Calculated properties

LC-ωPBE-D3(BJ)/SMD//B3LYP-D4 predicts that H2O2-induced Sn–N bond breaking without O–O dissociation at an oxidized tin nitride surface in water (cluster model: Sn(OH)3-NHSn(OH)3) (1 M etchant, 3 extra explicit solvent waters, competing path to the lowest found, bond from metal to incoming group forms first) (remark: this method missed its lab check; the metal has fewer neighbors than in many solids, so may react far more easily than its film; the metal may hold too few waters; ωB97M-V's barriers on metals are below measured ones; forms with a further bridge, which can be much lower, were left out) has a Gibbs free energy barrier at 25 °C (largest rise from the reactants or any preceding minimum) of 116.7 kJ mol⁻¹.
r2SCAN+rVV10 gives a free-standing (001) film of 6 cation layers cut from θ (C2/m) Al2O3 (indexed on a 11.8 × 2.9 × 5.6 Å cell, 2×1 cell, with 2 HCl taken up on each face per 34 Å² cell) (remark: not checked against measurements) an expansion (+) or contraction (−) of the 1–2 cation layer spacing relative to bulk (numbering starts at the outermost layer, both faces averaged) of -0.1 %, an expansion (+) or contraction (−) of the 2–3 cation layer spacing relative to bulk (numbering starts at the outermost layer, both faces averaged) of 0.1 % and an expansion (+) or contraction (−) of the 3–4 cation layer spacing relative to bulk (numbering starts at the outermost layer, both faces averaged) of 0.1 %.
r2SCAN on HSE06 geometries predicts that Ti on Si's site next to a vacancy of C in 4H-SiC (space group P63mc) (4H polytype, charge +1, spin 1/2, on the hexagonal site of C and the quasi-cubic site of Si, about Cs symmetry, nucleus: C with 4 Si at 1.86 to 1.89 Å, 3.64 Å from the atom with the most spin, mean of 2 alike) (remark: in a test radical the isotropic part was over 25% off the all-electron value) has an isotropic ¹³C hyperfine coupling constant of 13.7 MHz and an axial component b of the carbon-13 hyperfine tensor (A∥ = a + 2b) of 2.70 MHz.
HSE06 on r2SCAN geometries gives an O atom (bonded to 1 In, 1 Ga and 1 Zn; 3.08 Å from the defect) at an O vacancy holding one H (charge +1; as H on metal; the missing O was bonded to 1 In, 1 Ga and 1 Zn; nearest metals Zn at 1.9 Å, In at 2.2 Å, Zn at 2.7 Å, Ga at 2.9 Å and In at 3.2 Å) in amorphous InGaZnO4 of low density (5.24 g/cm³) (remark: such values missed their lab check; a learned potential made the glass) a C_Q(¹⁷O) of 5.23 MHz.
HSE06 on r2SCAN geometries predicts that an O atom (of a hydroxyl; neighbours Ga at 1.86 Å (which has 4 O), Zn at 1.91 Å (4 O); H at 1.005 Å; 1.0 Å from the defect) at interstitial H (charge +1; as a hydroxyl; nearest metals Zn at 2.4 Å, Ga at 2.5 Å, Zn at 2.6 Å, Zn at 2.8 Å and Zn at 2.9 Å) in amorphous oxide with a metal composition of In:Ga:Zn = 1:3:6 (remark: such values missed their lab check; a learned potential made the glass) has a C_Q(¹⁷O) of 5.94 MHz and an asymmetry parameter η of the electric field gradient tensor of 0.70.
PBE0-D3(BJ) on r2SCAN+rVV10 geometries gives one Kr atom in phosphosilicate glass with one P to eight Si (modelled as Si32P4O74) (at one cell's lowest site, centred 3.02 Å from the nearest atom of the undisturbed glass, closest contact Kr to O 3.21 Å) (remark: not checked against measurements; the glass is a bond-switching model) a gas insertion energy E_ins (w.r.t. the free gas, negative for binding) of -0.18 eV.
r2SCAN+rVV10 predicts that a loss peak (mostly the C-H stretch of CH3 bonded to N) in the infrared difference spectrum (after less before, reacting groups only, field normal to the surface, 20 cm-1 line width) of the step O-H* + O-SiMe2(NMe2)* → (O)2SiMe2* + HNMe2 (earlier: SiMe2(NMe2)2 binds at O-H and loses NMe2 as HNMe2) on amorphous SiO2 with 4.1 OH/nm² (cell area 1.5 nm²) (remark: such values missed their lab check in r2SCAN+rVV10; one small patch, and a learned potential made the glass; the product may have lower forms) has a vibrational frequency in the harmonic approximation of 3046 cm-1.
r2SCAN+rVV10 gives Sc-substituted wurtzite GaN (25% of all cation sites) with neighboring c-plane cation layers filled one by one (stress: 0, cell: Ga36Sc12N48, polarization reversal path: lowest found without constraints, formula units switched: 48) (remark: not checked against measurements) a ferroelectric switching barrier of 86.9 meV per formula unit.
r2SCAN+rVV10 gives HfO2 (polar orthorhombic, Pca2_1) with La on 6.25% of cation sites and O-site vacancies of which 1.56% of O sites are compensating and 3.12% uncompensated (fully relaxed, single Hf30La2O61 SQS) (remark: not checked against measurements) a Hill bulk modulus, B_H of 204 GPa and a shear modulus (Voigt–Reuss–Hill average) of 105 GPa.
ωB97X-D3(BJ) gives the gas-phase abstraction TS connecting the reactants HfCl4 + SiH3 to the products HfCl3 + SiH3Cl (on the doublet surface) a magnitude of the imaginary vibrational frequency of 66 cm-1, a sum of Hirshfeld atomic charges Σq over the fragment from reactant 1 of -0.21 e and a net spin population (α − β) on the first reactant moiety of 0.95.
HSE06 gives beryllium incorporated on the gallium sublattice (Be_Ga) in α-gallium nitride (lowest-energy configuration for each charge state) (remark: not checked against measurements) a (0/-1) charge transition level above the VBM at -1.5% hydrostatic volume change of 0.344 eV, a (0/-1) charge transition level above the VBM at +1.5% hydrostatic volume change of 0.477 eV, a CTL (0/-1) referenced to the valence band edge, -2% in-plane biaxial strain on (001) of 0.281 eV, a CTL (0/-1) referenced to the valence band edge, +2% in-plane biaxial strain on (001) of 0.363 eV, a thermodynamic transition level ε(0/-1) relative to the valence band maximum, uniaxial stress along [100] giving -1% strain of 0.354 eV and a thermodynamic transition level ε(0/-1) relative to the valence band maximum, uniaxial stress along [100] giving +1% strain of 0.392 eV.
TASK on r2SCAN geometries predicts that heavily doped InP (F-43m) with 3.12% substitution of P by Te ([Te] = 6.1×10²⁰ cm⁻³) (periodically repeated neutral impurity, at the pure host's r2SCAN+rVV10 lattice constants, SOC not included) (remark: the same calculation in HSE06 missed its lab check; the sampled k-points may miss some valleys) has a blue shift of the absorption edge of the undoped host at the same electron concentration in jellium of 0.792 eV, an optical effective mass of the undoped host with the same number of electrons added in a jellium background of 0.281 m_0 and an unscreened plasma energy ħω_p of the undoped host at the same electron density in jellium of 1.73 eV.
optB88-vdW//r2SCAN+rVV10 gives the reaction Hf(NMe2)4 → Hf(NMe2)3* + NMe2* (Hf(NMe2)4 = tetrakis(dimethylamido)hafnium) at a full inhibitor layer of 1,3-diisopropylimidazol-2-ylidene (bound by IiPr → C9H15N2* + ½ H2; 1.3 per nm²) on clean W(110) surface (1.48 nm² supercell) (remark: not checked against measurements) a ΔE_rxn (separated reactants → adsorbed products) of -0.98 eV.
rev-vdW-DF2 gives adsorbed CO on Si-terminated tetragonal WSi2(112) a closest C(ads)–W(surf) contact of 2.03 Å and a d(C–O) in the adsorbate of 1.17 Å.
transition-state theory on HSE06-D3(BJ)//r2SCAN+rVV10 gives the reaction CH3* + H* → CH4(g) (recombinative desorption) at two neighbouring top atoms (Al-CH3 and Ga-H) on otherwise H-covered GaN(0001) (H on three top atoms in four, 1.05 nm² cell) (remark: r2SCAN+rVV10 missed its lab check on barriers) a base-10 logarithm of the barrier-crossing rate constant in s⁻¹ at 700 °C of 1.2, a base-10 logarithm of the barrier-crossing rate constant in s⁻¹ at 900 °C of 3.2 and a base-10 logarithm of the barrier-crossing rate constant in s⁻¹ at 1100 °C of 4.6.
rev-vdW-DF2//r2SCAN+rVV10 predicts that the reaction HfCl4 → HfCl3* + Cl* at a full inhibitor layer of benzenethiol (bound by PhSH + OH* → C6H5S* + H2O; 4.2 per nm²), less one molecule per cell, on amorphous HfO2 with 6.7 OH per nm² (1.19 nm² cell) (remark: not checked against measurements; one patch of a glass that a learned potential made) has a ΔE_rxn (separated reactants → adsorbed products) of -0.25 eV.
r2SCAN gives O interstitial in an W(110)/amorphous HfO2/W(110) stack (2.2 Å from the outermost atomic plane of the electrode at interface 2, 8.8×10¹³ cm⁻²) (remark: one site in one model; includes another atom's leaving its site; includes a wider rearrangement of the stack; not checked against measurements) a formation energy with the electron reservoir at the electrode Fermi level and O2 molecules as the atomic reservoir of -4.94 eV.
rev-vdW-DF2 gives Al/Rh-terminated RhAl(110) with O in a subsurface interstitial position (least strongly bound atom of the O adlayer (5.3 nm⁻², 4 per cell), lowest-energy site at a depth of 2.15 to 4.3 Å, other adatoms remaining on the surface) (remark: this method missed its lab check on pure metals) an E_rel with respect to O_ads of 3.38 eV.
ωB97M-V/C-PCM//B3LYP-D4 gives the aqueous cleavage of the Si-O bond of Si(OSiH3)2(CH3)-OSiH3 (a cluster model of a low-k organosilicate) by water (3 further explicit waters, in pure water, associative path) (remark: this method missed its lab check; the change with temperature is unreliable) a common logarithm of the transition-state theory (TST) rate per bond per second in pure water at 80 °C of -7.1 and a common logarithm of the transition-state theory (TST) rate per bond per second in pure water at 160 °C of -5.3.
HSE06 gives a peroxide defect formed by hole self-trapping (charge state +2) in amorphous In-Ga-Zn-O (In:Ga:Zn = 1:3:2) (mean of sites at the valence band edge) (remark: a learned potential made the glass; not checked against measurements, and a related check on crystals missed) a (0/2+) charge transition level below the CBM of 2.12 eV and a (0/2+) charge transition level above the VBM of 0.71 eV.
PBEsol on HSE06 geometries predicts that the oxygen vacancy (V_O) in zircon (ZrSiO4) (q = -1, S = 1/2, approximate Cs symmetry) has a summed spin population Σρ(O) of 0.24 electrons, a summed spin population Σρ(Si) of 0.07 electrons and a summed spin population Σρ(Zr) of 0.69 electrons.
BEEF-vdW on rescaled rev-vdW-DF2 geometries predicts that P in place of one Co atom 4.1 Å below the Al/Co-terminated CoAl(110) surface (remark: the same calculation in rev-vdW-DF2 missed its lab check on pure metals) has an incorporation energy of P in place of Co (P supplied by gaseous PH3 minus 3/2 H2, removed atom added to the ferromagnetic Co crystal) of 2.25 eV.
r2SCAN + T-matrix and Boltzmann transport gives Si on Ga's site in β-Ga2O3 (space group C2/m) (tetrahedral Ga site, charge +1, no free-carrier scattering, 1e20 defects/cm³, 300 K, relaxation-time approximation) (remark: this method missed its lab check on dopants that give free carriers; the defect's scattering is probably a little low) an upper cutoff frequency for 50% of the cumulative phonon thermal conductivity of 2.1 THz and a phonon MFP Λ at κ_cum/κ_L = 50% of 88 nm.
r2SCAN+rVV10//rev-vdW-DF2 gives Al–CH3 bond cleavage in adsorbed Al(CH3) to give adsorbed fragments on Cu(111) (remark: the same calculation in rev-vdW-DF2 missed its lab check) an activation energy (E_a) relative to the adsorbed reactant state of 1.59 eV.
PBE0-D3(BJ)//ωB97X-D3(BJ) gives gaseous MoSCl2 (name: dichlorosulfidomolybdenum) (remark: not checked against measurements) a vertical ionisation energy (VIE) of 8.99 eV, an adiabatic ionization potential of 8.74 eV, a VEA of 2.22 eV, an adiabatic EA of 2.49 eV and a vertical photodetachment energy of the anion of 2.68 eV.
r2SCAN predicts that an O vacancy near the interface of amorphous Al2O3 on amorphous InGa3Zn2O8 (2.6 Å into the amorphous InGa3Zn2O8 from interface 1, total charge +1, reaction: H in the O vacancy → the vacancy + H on a nearby anion) (remark: one path at one site in one model; the products have a lower arrangement; not checked against measurements) has a barrier height for the reverse reaction of 0.80 eV and a reaction energy, ΔE of 0.10 eV.
ωB97X-D3(BJ) predicts that the reactant complex of the gas-phase reaction Si(OCH3)3(CH2CH2CH3) + SiH3OH → Si(OCH3)2(OSiH3)(CH2CH2CH3) + CH3OH (singlet; second reactant: a molecular model of a lone silanol, in its smallest model; surface modeled: silica) has a S_rel (298 K, 1 bar, separated reactants as zero) of -164.4 J/(mol K) and a sum of Hirshfeld atomic charges Σq over the fragment from reactant 1 of 0.13 e.
scalar-relativistic PBE0 predicts that an isolated neutral Rh–Xe atom pair (lowest-energy electronic solution found, classical scattering integral over the repulsive part of the pair potential, energy as E_CM) (remark: not checked against measurements) has a momentum transfer cross-section σ_mt at a collision energy of 100 eV of 5.40 Å², a momentum transfer cross-section σ_mt at a collision energy of 300 eV of 3.54 Å², a momentum transfer cross-section σ_mt at a collision energy of 1000 eV of 2.00 Å² and a momentum transfer cross-section σ_mt at a collision energy of 3000 eV of 1.08 Å².
transition-state theory on HSE06-D3(BJ)//r2SCAN+rVV10 gives the reaction RuO4 → RuO3* + O* on Cu2O(100) with a bridging OH density of 5.6 nm⁻², as a model of the native oxide on Cu (1.43 nm² slab cell, gas phase at 10 Pa) (remark: r2SCAN+rVV10 missed its lab check on sticking probabilities; a lower path may exist; a spin crossing wasn't calculated; a structure isn't fully relaxed; an electron probably moves on adsorption; its electronic state is in doubt; the product can fall back, so it assumes a further step that takes 1 s; with estimated vibrations) a base-10 logarithm of the per-site net rate in s⁻¹ at 150 °C, assuming no competing reactions of -11.4, a base-10 logarithm of the per-site net rate in s⁻¹ at 250 °C, assuming no competing reactions of -9.4, a base-10 logarithm of the per-site net rate in s⁻¹ at 350 °C, assuming no competing reactions of -8.7 and a base-10 logarithm of the per-site net rate in s⁻¹ at 450 °C, assuming no competing reactions of -9.2.
r2SCAN predicts that LiGe (space group I41/amd, no. 141) has a cell parameter a of 4.034 Å and a unit-cell parameter c of 23.174 Å. Experiment gives LiGe (I41/amd) a = 4.053, c = 23.282 Å (high-pressure phase, powder).
HSE06 predicts that interstitial copper (Cu_i) in c-indium(III) oxide (ground-state configuration along the migration path) (remark: a rival form or path lies close; not checked against measurements) has an Ω_rel for q = +2 with E_F at the valence-band maximum of 8.1 Å3 and a defect relaxation volume in charge state +2 at E_F = E_CBM of 20.0 Å3.
ωB97M-V without VV10//ωB97X-D3(BJ) gives gaseous MoF5(NCO) (name: pentafluoro(isocyanato)molybdenum) a magnitude of the dipole moment of 1.76 D.